First-principles data

* free-standing ZrO$_2$ slab (parent phase: polar orthorhombic Pca21, orientation: (001), cation layers: 6), polar axis c, 1×2 cell, with 2 × (OH⁻ added on the positive face and H⁺ added on the negative face), doped with 1 Y for Zr and 1 interstitial H per 53 Å² cell, dopants in the middle layers: PBEsol on r²SCAN+rVV10 geometries (remark: not checked against measurements) doping energy with bixbyite Y$_2$O$_3$ and H$_2$O as reservoirs and monoclinic ZrO$_2$ as product phase -0.187 eV per Y
* T-phase (P42/nmc) Hf$_{0.5}$Zr$_{0.5}$O$_2$ (101) film with 6 layers of metal ions and vacuum on both sides, indexed on a 3.6 × 3.6 × 5.2 Å cell, Hf and Zr in alternate planes, 1×2 cell, bare, doped with 2 Y for Hf and 1 O vacancy per 90 Å² cell, dopants in the second cation layer at the face with the lower vacuum level before doping: LDA on r²SCAN+rVV10 geometries (remark: not checked against measurements) energy to dissolve bixbyite Y$_2$O$_3$ in the host and precipitate monoclinic HfO$_2$ -0.590 eV per Y, dopant-induced change in the vacuum energy difference across the slab (surface with higher E$_{vac}$ before doping minus the opposite surface) 0.29 eV